DFT results

monoclinic Hf2Zr3Se4Te6 (Cm, no. 8), 2D sheet, 1 layer / vdW-DF3-opt2 (remark: doubtful: it includes the strain energy of another functional's geometry) / ΔHf: -1.0 eV per atom
tetragonal Y3Pt2Ni (P4/mmm, no. 123) / WC / ΔHf: -0.9 eV per atom
triclinic SrMo4W2S8 (P-1, no. 2) / MACE-MPA-0 (machine-learned potential) / ΔHf: -0.8 eV per atom
monoclinic CaP4 (P21/c, no. 14) / PET-OMAD-S+D3(BJ) (machine-learned potential) / ΔHf: -0.5 eV per atom
TaVCu (Cmmm) / BEEF-vdW / ΔHf: 0.1 eV per atom
monoclinic Na3VBr6 (C2, no. 5) / r²SCAN+D3(BJ) (remark: doubtful: it includes the strain energy of another functional's geometry) / ΔHf: -1.7 eV per atom
cubic Ba4Te3Se (Im-3m, no. 229) / DFT (PBEsol) / ΔHf: -1.7 eV per atom
monoclinic Co2NiPt3Si6 (Pm, no. 6) / BEEF-vdW / ΔHf: -0.5 eV per atom